Sc₄CoAl₃ [P4/mmm, tetragonal] by r²SCAN => fractional change in magnetic moment per fractional change in volume 1.11, modulus of hydrostatic compression 84.1 GPa
C₁₄H₁₀BrN₃ [Cc, monoclinic] by r2SCAN+rVV10 => calculated lowest direct bandgap 2.34 eV
GaC₅NH₅I₃ [P-1, triclinic] by r2SCAN+rVV10 => electron effective mass along a direction 6° from [001] 3.8 m_0, electron effective mass in a direction tilted 16 degrees from the a axis 22 m_0, electron effective mass at 12° from the normal to the ac plane 42 m_0
DyCuSi [P6₃/mmc, hexagonal] by r²SCAN => n(Dy 5d) per atom summed over filled states 2.2, normalized first moment of the occupied Dy 5d projected density of states about E_F -2.82 eV, n(Cu 3d) per atom summed over filled states 9.7, normalized first moment of the occupied Cu 3d projected density of states about E_F -3.65 eV, n(Si 3p) per atom summed over filled states 3.4, normalized first moment of the occupied Si 3p projected density of states about E_F -2.67 eV